amorphous InGaZnO4 of low density (5.24 g/cm³), O atom (bonded to 2 In and 1 Zn at 1.89 to 2.06 Å), defect-free, quenched sample 3 by LAK on r2SCAN geometries (remark: such values missed their lab check; a learned potential made the glass) → ¹⁷O C_Q 3.62 MHz
amorphous 10:1:1 indium-gallium-zinc oxide, O atom (bonded to 3 In; 2.90 Å from the defect) at interstitial H (charge -1; as a hydroxyl; nearest metals In at 2.4 Å, In at 2.5 Å, In at 2.6 Å, In at 2.7 Å and In at 2.9 Å) by LAK on r2SCAN geometries (remark: such values missed their lab check; a learned potential made the glass; the structure isn't a minimum in HSE06; it may ionize in a larger cell; metals trap two of the electrons, and in HSE06 such forms are almost never as stable as charge +1; includes a lasting rearrangement of the glass) → ¹⁷O C_Q 5.08 MHz